Mg2Ge2SbP3 (C2)
functional: r2SCAN
net moment: 0.0 μB/atom

rhombohedral Rb$_6$Li$_2$MnW$_6$O$_{24}$·12H$_2$O (R$\bar{3}$m, rhombohedral)
functional: r²SCAN+U+rVV10
remark: the magnetic order is undecided
net moment: 0.0 μB/atom

orthorhombic LiSi$_2$P$_3$ (Cmc2$_1$, orthorhombic)
functional: LAK
net moment: 0.0 μB/atom

ScRhSe (F-43m)
functional: r2SCAN
net moment: 0.0 μB/atom

rhombohedral Y$_2$CTe (R$\bar{3}$m, rhombohedral)
functional: r2SCAN
net moment: 0.0 μB/atom

monoclinic Lu$_2$NiRhO$_6$ (P2$_1$/c, monoclinic)
functional: HSE06
net moment: 0.1 μB/atom

monoclinic MgV$_3$O$_8$ (C2/m, monoclinic)
functional: r²SCAN+U
remark: the magnetic order is undecided
net moment: 0.1 μB/atom

Fe5Ir7 (Cmmm)
functional: r2SCAN
net moment: 0.2 μB/atom

rhombohedral ScTi$_4$N$_5$ (R$\bar{3}$m, rhombohedral)
functional: r2SCAN
net moment: 0.0 μB/atom

monoclinic Mg$_2$TaN$_3$ (C2/c, monoclinic)
functional: r2SCAN
net moment: 0.0 μB/atom

cubic Ca$_3$SbP (Pm$\bar{3}$m, cubic)
functional: r2SCAN
net moment: 0.0 μB/atom

spinel MgV$_2$O$_4$
functional: r2SCAN
remark: the magnetic order is undecided
net moment: 0.0 μB/atom

Li8Bi2Te (I4/mmm)
functional: r2SCAN
net moment: 0.0 μB/atom

orthorhombic Cd$_2$ZnSe$_2$S (Cmc2$_1$, orthorhombic)
functional: r2SCAN
net moment: 0.0 μB/atom

monoclinic Cu$_3$PSe$_3$S (Cm, monoclinic)
functional: HSE06
net moment: 0.0 μB/atom

orthorhombic HfSbTe (Immm, orthorhombic)
functional: HSE06
net moment: 0.0 μB/atom

monoclinic BeSiAsP (Cc, monoclinic)
functional: r²SCAN+rVV10
net moment: 0.0 μB/atom

tetragonal BeAl$_2$SiN$_4$ (I$\bar{4}$, tetragonal)
functional: r2SCAN
net moment: 0.0 μB/atom

orthorhombic YPtGa (Pnma, orthorhombic)
functional: r2SCAN
net moment: 0.0 μB/atom

hexagonal Zr$_3$Ti$_2$Si$_3$ (P6$_3$/mcm, hexagonal)
functional: r2SCAN
remark: the magnetic order is undecided
net moment: 0.0 μB/atom

tetragonal Mn2Sb (P4/nmm)
functional: r2SCAN
remark: the magnetic order is undecided
net moment: 0.3 μB/atom
experiment: saturation moment per atom 0.624 μB (Cu2Sb (C38) type, extrapolated to 0 K, magnetization)

Pr2Mn3CoSi4 (P-4m2)
functional: r2SCAN
remark: 4f moments left out
net moment: 0.4 μB/atom

orthorhombic Ti$_4$N (Cmmm, orthorhombic)
functional: r2SCAN
net moment: 0.0 μB/atom

tetragonal Rb$_3$Mn$_2$F$_7$ (I4/mmm, tetragonal)
functional: r²SCAN+U
net moment: 0.0 μB/atom